r2SCAN+rVV10 predicts that tetragonal (P42/nmc) Hf0.5Zr0.5O2 with La on 6.25% of the cation sites and compensating vacancies on 1.56% of the O sites (clamped to the polar phase's (001) plane at -2% biaxial strain, in its own lowest orientation, one quasi-random Hf15Zr15La2O63 cell) has a mean Born effective charge of La of 4.30 e, a mean Born effective charge of Hf of 5.29 e, a mean Born effective charge of Zr of 5.41 e and a mean Born effective charge of O of -2.68 e. r2SCAN+rVV10 predicts that polar orthorhombic (Pca21) ZrO2 with La on 6.25% of the cation sites and compensating vacancies on 1.56% of the O sites ((111) film at -2% biaxial strain, one quasi-random Zr30La2O63 cell) has a mean Born effective charge of La of 4.33 e, a mean Born effective charge of Zr of 5.35 e and a mean Born effective charge of O of -2.68 e. r2SCAN+rVV10 predicts that Pca21-phase ZrO2 doped with 12.5% La and 6.25% Ti (cation-site basis) and containing 3.12% compensating O vacancies (O-site basis) (zero pressure, one Zr26La4Ti2O62 SQS) (remark: the polar phase is strongly distorted) has a mean Born effective charge of La of 4.29 e, a mean Born effective charge of Zr of 5.37 e, a mean Born effective charge of Ti of 4.94 e and a mean Born effective charge of O of -2.69 e. r2SCAN+rVV10 gives lanthanum-doped HfO2 in the polar Pca2_1 phase, La on 6.25% of cation sites with compensating V_O on 1.56% of O sites ((001)-oriented film at +2% biaxial strain, single Hf30La2O63 special quasirandom structure) a mean Born effective charge of La of 4.26 e, a mean Born effective charge of Hf of 5.17 e and a mean Born effective charge of O of -2.60 e. r2SCAN+rVV10 gives Hf0.5Zr0.5O2 with the monoclinic P21/c structure and dual cation substitution by La (6.25%) and P (6.25%) (zero pressure, one Hf14Zr14La2P2O64 SQS) a mean Born effective charge of La of 4.31 e, a mean Born effective charge of Hf of 5.15 e, a mean Born effective charge of Zr of 5.24 e, a mean Born effective charge of P of 4.08 e and a mean Born effective charge of O of -2.53 e. r2SCAN+rVV10 predicts that ZrO2 in the monoclinic P21/c phase with cation-site fractions of 6.25% La and 3.12% Ti and a compensating O-site vacancy fraction of 1.56% (zero pressure, one Zr29La2TiO63 SQS) has a mean Born effective charge of La of 4.33 e, a mean Born effective charge of Zr of 5.29 e, a mean Born effective charge of Ti of 4.77 e and a mean Born effective charge of O of -2.65 e. r2SCAN+rVV10 gives HfO2 in the monoclinic P21/c phase with cation-site fractions of 6.25% La and 3.12% Si and a compensating O-site vacancy fraction of 1.56% (zero pressure, one Hf29La2SiO63 SQS) a mean Born effective charge of La of 4.25 e, a mean Born effective charge of Hf of 5.10 e, a mean Born effective charge of Si of 4.01 e and a mean Born effective charge of O of -2.55 e. r2SCAN+rVV10 predicts that ZrO2 with the monoclinic P21/c structure and dual cation substitution by La (6.25%) and V (6.25%) (zero pressure, one Zr28La2V2O64 SQS) has a mean Born effective charge of La of 4.37 e, a mean Born effective charge of Zr of 5.35 e, a mean Born effective charge of V of 5.44 e and a mean Born effective charge of O of -2.65 e. r2SCAN+rVV10 predicts that La/Nb co-substituted Pca2₁ HfO2 (La on 3.12% of cation sites, Nb on 3.12% of cation sites) (zero pressure, one Hf30LaNbO64 SQS) has a mean Born effective charge of La of 4.34 e, a mean Born effective charge of Hf of 5.22 e, a mean Born effective charge of Nb of 6.14 e and a mean Born effective charge of O of -2.61 e. r2SCAN+rVV10 gives Pca21-phase ZrO2 doped with 3.12% La and 3.12% Gd (cation-site basis) and containing 1.56% compensating O vacancies (O-site basis) (zero pressure, one Zr30LaGdO63 SQS) a mean Born effective charge of La of 4.26 e, a mean Born effective charge of Zr of 5.35 e, a mean Born effective charge of Gd of 4.06 e and a mean Born effective charge of O of -2.68 e. r2SCAN+rVV10 gives the tetragonal (P42/nmc) phase of HfO2 doped with La on 6.25% of cation sites, with 1.56% of the O sites vacant for charge compensation (zero pressure, one Hf30La2O63 SQS) (remark: the tetragonal cell is distorted, and is tetragonal only on average) a mean Born effective charge of La of 4.22 e, a mean Born effective charge of Hf of 5.22 e and a mean Born effective charge of O of -2.62 e.